Computed values

We ran DFT (r2SCAN) on Ba3Pd4Sn2 (C2/m) and found that its elastic constant C44 is 21.2 GPa, its elastic constant C55 is 16.3 GPa, its elastic constant C66 is 13.8 GPa, its elastic constant C15 is -6.6 GPa, its elastic constant C25 is 3.0 GPa and its elastic constant C35 is 8.7 GPa.
We ran r2SCAN + SOC on trigonal Tl6Si2O7 (#147) and found that its spin splitting of the valence band is 0.00 meV, its VB spin-splitting coefficient α is 0.00 eV Å, its spin splitting of the conduction band is 0.00 meV and its k-linear conduction-band spin-splitting coefficient is 0.00 eV Å.
We ran hybrid DFT (HSE06) on monoclinic Rb2Pb2TeO6 (#12) and found that its computed E_g (direct) is 2.59 eV, its computed E_gap with SO coupling is 2.43 eV and its computed smallest same-k valence-to-conduction gap with SOC is 2.43 eV.
We ran DFT (r2SCAN) on hexagonal Sc3AlO (#194) and found that its interband ε_2 averaged over 800–2500 nm is 24.
We ran DFT (r2SCAN) on rhombohedral V2GaC (#160) and found that its B_0 is 189 GPa.
We ran DFT (r2SCAN) on tetragonal Y4ZrN5 (#87) and found that its unscreened Drude plasma energy is 4.03 eV, its smallest eigenvalue of the unscreened plasma frequency tensor is 3.93 eV, its first (lowest) plasmon energy is 1.62 eV, its optical transparency window width ΔE above the plasmon is 0.82 eV, its total solar absorptance of an opaque surface is 57 % and its VLT (10 nm film) is 88 %.
When tetragonal YCo2P2 (#139) is calculated with DFT (r2SCAN) (remark: metallic, and in good metals electrons carry most of the heat), the B/G is 1.41, the longitudinal wave speed c_L is 6.82 km s⁻¹, the shear wave velocity is 4.12 km s⁻¹, the mean sound speed is 4.55 km s⁻¹, the Debye temperature T_D is 566 K and the amorphous limit of the lattice thermal conductivity is 1.5 W/(m·K).
When tetragonal Rb2NbSCl5 (#107) is calculated with r2SCAN+rVV10, the hole effective mass in the ab plane is 3.3 m_e and the m_h* (∥ c) is 1.1 m_e.
We ran DFT (r2SCAN) on tetragonal YHf2In4 (#139) and found that its atomic volume is 23.5 Å3/atom.
We ran r2SCAN+rVV10 on trigonal Th2AsBr2 (#164) and found that its shortest Th–As bond length is 2.89 Å and its shortest Th–Br bond length is 3.09 Å.
When Rb2AgMgCl5 (Cmc21) is calculated with r2SCAN+rVV10, the ΔE_f is -1.90 eV/atom.
When Sc3Cu2Zn9 (Immm) is calculated with DFT (r2SCAN), the interband imaginary permittivity ε″ at 0.5 eV is 91, the interband imaginary permittivity ε″ at 0.75 eV is 51, the interband imaginary permittivity ε″ at 1 eV is 38, the interband imaginary permittivity ε″ at 1.25 eV is 36, the interband imaginary permittivity ε″ at 1.5 eV is 23 and the interband imaginary permittivity ε″ at 2 eV is 11.